Computed values

formula, space group, functional, formation energy [eV per atom]
Mn3Zn2O8, "P4332, #212", r²SCAN+U, -1.8